Simulation summary

Formula	Symmetry	Theory	Result
tetragonal BaSrMg2F8	I-4	r²SCAN	Ba-projected mean phonon frequency 113 cm-1; Sr-projected mean phonon frequency 142 cm-1; Mg-projected mean phonon frequency 349 cm-1; F-projected mean phonon frequency 254 cm-1
tetragonal NaNdO2	I41/amd	r²SCAN	Na-projected mean phonon frequency 188 cm-1; Nd-projected mean phonon frequency 145 cm-1; O-projected mean phonon frequency 347 cm-1
monoclinic Pt2AuS4	P2/m	r²SCAN	Pt-projected mean phonon frequency 143 cm-1; Au-projected mean phonon frequency 56 cm-1; S-projected mean phonon frequency 300 cm-1
monoclinic CuPtF6	Cc	r²SCAN	Cu-projected mean phonon frequency 205 cm-1; Pt-projected mean phonon frequency 193 cm-1; F-projected mean phonon frequency 335 cm-1